First-principles data

hexagonal As3 B1 Ga1 Sc1 [P6<sub>3</sub>mc] / vdW-DF-C09 / mean density of states in a window of roughly ±0.4 eV centred on E<sub>F</sub>: 0.460 states/eV per atom
monoclinic Mo1 Se1 Te1 [Pm] / r²SCAN+rVV10 / mean density of states in a window of roughly ±0.4 eV centred on E<sub>F</sub>: 0.323 states/eV per atom
La4Mn3NiSi4 [Pmm2] / PBEsol / mean density of states in a window of roughly ±0.4 eV centred on E<sub>F</sub>: 0.927 states/eV per atom / spin polarisation of the electronic states near the Fermi level: -31.78 % / highest spin magnetic moment among all atomic sites: 1.656 μ_B
Ti2Si4C5 [R-3m], on the lattice of Zr2Si4C5 / rev-vdW-DF2 / mean density of states in a window of roughly ±0.4 eV centred on E<sub>F</sub>: 0.280 states/eV per atom